Calculated properties

At the CCSD(T)//PBE0-D3(BJ) level, the gas-phase reaction InMe2(dmp) + HF → InMeF(dmp) + CH4 (dmp: 3-dimethylaminopropyl) (remark: not checked against measurements) shows a reaction enthalpy at 298 K of -122.3 kJ/mol. According to r2SCAN, O interstitial defect in a low-density amorphous InGaZnO4 network (5.24 g cm⁻³) (at a site where it rests at charge 0 as a peroxide ion, with O bonded to In at 2.15 Å, In at 2.43 Å, and O bonded to In at 2.15 Å, In at 2.23 Å) (remark: a learned potential made the glass; not checked against measurements, and a related check on crystals missed; a single hole may be bound too weakly; one site in one model; includes a lasting rearrangement of the glass) has a transition level below conduction band (0/-1) of 0.80 eV, a transition level below conduction band (-1/-2) of 1.12 eV, a transition level above valence band (0/-1) of 0.66 eV and a transition level above valence band (-1/-2) of 0.34 eV. At the binary-encounter-Bethe (BEB) theory on Hartree-Fock orbitals with an ωB97M-V threshold level, gaseous FeOF (name: fluorooxoiron) (remark: not checked against measurements; its ionization threshold is unsure; Hartree-Fock's electronic state may differ from DFT's; a ground state's spin is unsure) shows a total electron-impact ionization cross section at 12 eV of 0.0120 Å², a total electron-impact ionization cross section at 15 eV of 0.133 Å², a total electron-impact ionization cross section at 20 eV of 0.931 Å², a total electron-impact ionization cross section at 30 eV of 2.44 Å², a total electron-impact ionization cross section at 50 eV of 4.05 Å² and a total electron-impact ionization cross section at 70 eV of 4.73 Å². According to HSE06-D3//r2SCAN+rVV10, C2H2 on mono-Cl-terminated Si(100)-(2×1), both dimer atoms carrying one Cl each (coverage 0.85 per nm², reacted: C2H2Cl (with Cl from the surface, on Si)) (remark: not checked against measurements; other products may be lower) has a reactive adsorption energy from the gas (negative if exothermic) of -1.00 eV. According to r2SCAN, a Zn atom (bonded to 5 O; to 4 O without the defect; 2.68 Å from the defect) at interstitial H (charge +1; as a hydroxyl; nearest metals Ga at 2.3 Å, Ga at 2.5 Å, Zn at 2.7 Å, Ga at 3.3 Å and In at 3.3 Å) in a-InGaZnO (In:Ga:Zn = 2:1:2) (remark: not checked against measurements; a learned potential made the glass; includes a lasting rearrangement of the glass; without the cell's charged background, about 0.2 eV higher per unit of positive charge; with the core hole its sign may differ) has an initial-state Zn 1s binding-energy shift (relative to its element's mean in the defect-free film) of 0.22 eV and an initial-state Zn 1s binding-energy shift (relative to the same atom without the defect) of 0.10 eV. At the r2SCAN+rVV10//rev-vdW-DF2 level, direct dissociation of CN* to adsorbed C and adsorbed N over Mo(321) (remark: not checked against measurements) shows a reaction energy (each species adsorbed separately) of -0.23 eV. At the ωB97M-V//ωB97X-D3(BJ) level, the gas-phase dissociative electron attachment e⁻ + Nb(NtBu)F3 → NbF3⁻ + NtBu (remark: not checked against measurements; a ground state's spin is unsure) shows a thermochemical threshold energy at 0 K of 4.45 eV. According to PBE0-D3(BJ)/SMD//B3LYP-D4, Ge–H bond rupture by H2O attack on the Ge model cluster GeH(GeH3)(OH)–H in liquid water (3 further explicit waters, in pure water, direct path with no adduct) (remark: this method missed its lab check) has a Gibbs energy of the reactant complex relative to the separated reactants (25 °C) of 11.0 kJ/mol, a Gibbs energy of the transition state relative to the separated reactants (Ge-O forms, Ge-H breaks and 3 H transfers, 25 °C) of 150.5 kJ/mol and a Gibbs energy of the product complex relative to the separated reactants (25 °C) of 2.3 kJ/mol. According to ωB97M-V//ωB97X-D3(BJ), the gas-phase reaction Al(CH3CH(CH3)O)(CH3)2 + Si(OH)2(OSiH3)2 → Al(OSi(OH)(OSiH3)2)(CH3CH(CH3)O)(CH3) + CH4 (second reactant: a molecular model of a geminal silanol; surface modeled: silica) (remark: not checked against measurements) has an activation enthalpy at 298 K (from separated reactants, singlet path) of -43.7 kJ/mol. According to r2SCAN+rVV10, tetragonal (P42/nmc) Hf0.5Zr0.5O2 with Fe on 6.25% of the cation sites and compensating vacancies on 1.56% of the O sites (stress-free, one quasi-random Hf15Zr15Fe2O63 cell) (remark: this method missed its lab check) has an energy relative to the polar Pca21 phase of 28.3 meV per formula unit. According to LC-ωPBE-D3(BJ)/SMD//B3LYP-D4, H2SO4-mediated Si–N bond cleavage in the Si(NH2)2F-NHSiH3 cluster model of SiN_x in water (3 further explicit waters, etchant at 1 mol/L, its parts already together, associative path) (remark: this method missed its lab check; probably overstates the barrier, as another protonated group would leave first; ωB97M-V's Si-N barriers are far below those from measured etch rates) has a Gibbs energy barrier at 25 °C (largest rise from the reactants or any minimum reached first) of 42.5 kJ/mol and a log10 of the Eyring rate per bond in s⁻¹ (25 °C, 1 mol/L of preassociated etchant) of 5.3. At the HSE06 on r2SCAN+rVV10 geometries level, AbC AcB-stacked antiparallel bilayer PtSe2 (under a vertical pressure of 1 GPa, sites lettered from the bottom, anions in capitals) (remark: not checked against measurements) shows a valence band maximum relative to the vacuum above (at 0.21 of the way from Γ to K) of -5.442 eV, a share of the valence band maximum on layer 1 from the bottom of 52 %, a share of the valence band maximum on layer 2 from the bottom of 48 %, a conduction band minimum relative to the vacuum above (at 0.50 of the way from Γ to M) of -4.342 eV, a share of the conduction band minimum on layer 1 from the bottom of 45 % and a share of the conduction band minimum on layer 2 from the bottom of 55 %. According to ωB97M-V//ωB97X-D3(BJ), the gas-phase dissociative electron attachment e⁻ + MgCpH → MgH⁻ + Cp (remark: not checked against measurements) has a thermochemical threshold energy at 0 K of 2.87 eV. At the r2SCAN level, an O atom (bonded to 2 In and 1 Ga at 1.86 to 2.19 Å) in a-InGaZnO (In:Ga:Zn = 4:2:3) (defect-free, quenched sample 6) (remark: such values missed their lab check; a learned potential made the glass) shows a quadrupole coupling C_Q of ¹⁷O of 4.15 MHz and a field-gradient asymmetry η of 0.34. At the CCSD(T)//ωB97X-D3(BJ) level, the gas-phase dissociative electron attachment e⁻ + W(O)Me → WO⁻ + CH3 (remark: not checked against measurements) shows a thermochemical threshold energy at 0 K of 1.60 eV. At the r2SCAN+rVV10 level, the reaction [C2H5O]* + MoCl5 → Cl* + [C2H5O]MoCl4 at a full inhibitor layer of ethanol (bound by EtOH + OH* → C2H5O* + H2O; 5.4 per nm²), less one molecule per cell, on a-Al2O3 with a surface OH coverage of 7.2 per nm² (1.11 nm² cell) (remark: not checked against measurements; one patch of a glass that a learned potential made; the slab has a lower form) shows a reaction energy (from the separated reactants to the separated products) of 0.24 eV.